Computed values

[r2SCAN meta-GGA] TiIrCoAl (P4mm), (110) surface, 10.6 Å film: surface energy = 1.7 J/m²
[r2SCAN+D3(BJ)] niobium tungsten molybdenum sulfide (NbWMoS6) (P3m1, trigonal), neutral sulfur-on-tungsten antisite, 36-atom cell: mean outward shift of the defect site's first shell of neighbours = 0.060 Å, largest shift of a host atom = 0.157 Å